Computed values

Within r2SCAN on HSE06 geometries, Ta on Hf's site next to Y on Hf's site in HfO2 (Pca21) (charge -1, spin 1/2, about C1 symmetry, nucleus: Hf with 7 O at 2.04 to 2.23 Å, 3.45 Å from the atom with the most spin) (remark: the electron may be partly the host's own) is found to have a spin density integrated over the atom's Voronoi cell of 0.008 electrons.

Zr-segregated Mo(110)/TiN(001) coincidence interface (interfacial solute density of one atom per 0.84 nm², 12:10 surface cells in coincidence at 26.2°, TiN side strained by -1.9% and -4.1%) was studied in DFT (r2SCAN) (remark: not checked against measurements; an idealized interface, with no sites tried inside the TiN; the fracture surfaces are metastable), where its ΔE_seg (free surface) for a solute moving from a bulk Mo substitutional site onto the Mo fracture surface, negative if bound equals -1.24 eV.

An ordered monolayer of the phosphonic acid C12H27O3P (R-PO(OH)2 → RPO3H* + H*, R = dodecyl, H* on a surface anion) on bare GeO2(110) in the rutile structure (1-molecule cell, 2.8 molecules/nm²) was studied in rev-vdW-DF2 (remark: not checked against measurements; sensitive to the slab's thickness), where its average reaction energy per adsorbate (uncoated surface and gas as reference, negative = favourable) equals -3.86 eV and its area-normalized reaction energy with respect to the uncoated substrate and the vapor (negative values favorable) equals -10.8 eV/nm².

Within r2SCAN+rVV10, t-phase ZrO2 (P42/nmc) anion-doped with Se on 3.12% of the anion sublattice (fully relaxed Zr32O62Se2 supercell) (remark: the tetragonal cell is distorted, and is tetragonal only on average) is found to have an effective CN of Zr of 6.2, a mean bond length at Zr sites of 2.143 Å, an effective CN of O of 3.2, a mean bond length at O sites of 2.143 Å, an effective CN of Se of 3.9 and a mean bond length at Se sites of 2.633 Å.

the TS for the homogeneous vapor-phase exchange of ligands that converts TaBr5 and BCl3 into TaBr4Cl and BBrCl2 (step 1 of the 2-step singlet mechanism) was studied in ωB97X-D3(BJ), where its r(Ta–Br) of the scissile bond equals 2.55 Å, its Ta–Br Mayer BO (bond cleaved in the reaction) equals 0.85, its r(B–Cl) of the scissile bond equals 1.84 Å, its B–Cl Mayer BO (bond cleaved in the reaction) equals 0.99, its r_Ta–Cl (bond formed during the reaction) equals 2.70 Å and its Ta–Cl Mayer BO (bond made in the reaction) equals 0.40.

Within DFT (r2SCAN), the 12 non-hydroxyl O atoms (those within 4 Å of the defect) at interstitial H (charge -1; as a hydroxyl; nearest metals Ga at 2.4 Å, Ga at 2.5 Å, Ga at 2.9 Å, Ga at 3.0 Å and Ga at 3.2 Å) in amorphous Ga-Zn oxide (Ga:Zn = 5:1) (remark: not checked against measurements; a learned potential made the glass; metals trap two of the electrons; includes a lasting rearrangement of the glass; without the cell's charged background, about 0.2 eV higher per unit of positive charge) is found to have an average defect-induced change in the initial-state O 1s binding energy of the same atoms of -0.07 eV.

the gas-phase reaction SiH2F2 + H2 → SiH3F + HF was studied in r2SCAN-D4//ωB97X-D3(BJ) (remark: the same calculation in ωB97M-V missed its lab check on activation energies), where its activation enthalpy at 298 K relative to the separated reactants on the singlet surface equals 231.7 kJ mol⁻¹.

Within PBEsol on HSE06 geometries, a defect pair of a missing N atom and a Li dopant on an Al site in w-aluminum nitride (charge 0, spin 1/2, about Cs symmetry, nucleus: Al with 4 N at 1.86 to 1.91 Å, 3.0 Å from the atom with the most spin, mean of 2 alike) is found to have a ²⁷Al nuclear quadrupole coupling constant (NQCC) of -3.23 MHz and a spin density integrated over the atom's Voronoi cell of 0.005 electrons.

Within DFT (r2SCAN), an Os dopant on a C site in cubic titanium carbide (TiC) (Fm-3m) is found to have a q_Bader(Os) of -0.78 e, an Os magnetic moment of 0 μB, a defect relaxation volume of 16.7 Å³, a minimum Os-Ti distance of 2.23 Å and a minimum Os-C distance of 2.29 Å.

Within r2SCAN-D4/SMD//B3LYP-D4 with no outer waters, the aqueous conversion of [VO(C4H4O6)(OH)(H2O)2] (distorted octahedral, singlet, ligand bound by 1 alcohol O and 1 carboxyl O, protonated at alcohol O and carboxyl O) to [VO(C4H4O6)(OH)(H2O)] (octahedral, singlet, ligand bound by 1 alcohol O, 1 alcohol OH and 1 carboxyl O, protonated at carboxyl O and coordinated alcohol O) (balanced by liquid water; ligand, in any protonation state: L-tartrate) (remark: not checked against measurements) is found to have a standard Gibbs energy difference (products − reactants) at 25 °C of 5.5 kJ mol⁻¹.

The etch step *OH + *OH → *O + H2O(g) (H2O forming from OH and a neighbouring OH; once the site has reacted with 2 HF) on bare m-ZrO2(001) (supercell cross-section 1.07 nm²) was studied in HSE06-D3(BJ)//r2SCAN+rVV10 (remark: not checked against measurements; the initial surface may have a lower form; the surface is metastable, as it has a lower form), where its energy change on reaction to the separated products equals 2.37 eV and its ΔE (adsorbed products, before desorption) equals 0.99 eV.

Within PBEsol on r2SCAN geometries, vacancy-mediated Co diffusion in trigonal Ni2Al3 (P-3m1) (substitutional on the Ni site, paired with V_Ni) (remark: not checked against measurements; activation energies built on it missed their lab check) is found to have an in-plane migration barrier, (001) plane of 2.79 eV, an upper bound on the 3D migration barrier of 2.80 eV and a highest saddle-point energy for solute jumps, relative to the most stable solute–vacancy pair of 2.79 eV.

Within PBE0-D4//rev-vdW-DF2, solid Ga(C8H14NO)(NMe2)2 (C8H14NO has SMILES CC([O-])=CC(C)=NC(C)C) (crystal of discrete molecules packed in P21/c, 4 f.u. in the primitive cell) (remark: the same calculation in rev-vdW-DF2 missed its lab check on differences between like compounds) is found to have a Δ_subH at 298 K of 101.3 kJ mol⁻¹.

A defect pair of a N dopant on an O site and a Hf dopant on a La site in hexagonal lanthanum oxide (P-3m1) (charge +1, spin 1/2, on the O site with 6 La at a mean 2.73 Å, about C1 symmetry, nucleus: O with 4 La at 2.36 to 2.48 Å, 4.88 Å from the atom with the most spin) was studied in r2SCAN on HSE06 geometries (remark: this charge is never the stable one), where its eQV_zz/h at the ¹⁷O nucleus equals -0.64 MHz and its spin density integrated over the atom's Voronoi cell equals 0.015 electrons.

Within LAK on r2SCAN geometries, an O atom (bonded to 4 In; 3.95 Å from the defect) at an O vacancy (charge +2; the missing O was bonded to 2 In and 2 Zn; nearest metals Zn at 2.1 Å, Zn at 2.2 Å, In at 2.3 Å, In at 2.8 Å and In at 3.3 Å) in amorphous In-Zn oxide (In:Zn = 1:1) (remark: such values missed their lab check; a learned potential made the glass) is found to have a ¹⁷O C_Q of 2.35 MHz.

an isolated Mg adatom at the B-type step (triangular microfacet) on Ru(0001) was studied in DFT-PBEsol (remark: the same calculation in r2SCAN+rVV10 missed its lab check on barriers), where its energy barrier for adatom hops across the upper terrace equals 0.070 eV, its migration barrier along the step bottom, by hopping equals 0.281 eV, its barrier for adatom descent by rolling over the step edge, from the upper-edge site equals 0.644 eV and its Schwoebel barrier for hopping over the step edge (descent saddle less terrace saddle) equals 0.716 eV.